DFT results

r²SCAN gives a Si dangling bond (backed by two Si and one Ge, a centre of the Pb family) near the interface of SiO₂ on pseudomorphic Si₀.₅Ge₀.₅(001) with the in-plane lattice constant of Si (0.9 Å into the Si0.5Ge0.5 from interface 1, total charge 0, reaction: Si• + NH3 → Si-NH2 + H) (remark: one path at one site in one model; the bonds that change differ from those named; the released atom ends up bonded, not free; may include a change elsewhere in the stack; the products have a lower arrangement; not checked against measurements) a final-state energy relative to the isolated neutral dangling bond and gas-phase NH₃ of 0.01 eV.